First-principles data

CdHgZnSe3 [Cc, no. 9] by HSE06 (remark: doubtful: it includes the strain energy of another functional's geometry) -> Cd2ZnSe3–Hg2ZnSe3 mixing energy (Imm2 endmembers as reference) 0.432 meV atom⁻¹